With EV93, we obtain for Hf4AuGeC2 [Amm2] a density of states within about 0.4 eV of the Fermi level of 0.436 states/eV per atom.

With rVV10, we obtain for the point defect Hf_Ga (site 2 of 2) in gamma-GaSe (site fraction 1/14) (remark: doubtful: this method may have relaxed the cell to another structure than the given one) a net spin moment of the cell of 0.330 μB and a largest spin moment on one atom of 0.085 μB.

With PBEsol, we obtain for the point defect Cu_Al^{0} in CuInAl4O8 [F-43m] (supercell of 56 atoms) a net spin moment of the cell of 2 μB and a largest spin moment on one atom of 0.528 μB.

With r2SCAN+D3(BJ)-ATM, we obtain for ordered Ba0.5Sr0.5 [P63/mmc] a density of states within about 0.4 eV of the Fermi level of 1.457 states/eV per atom.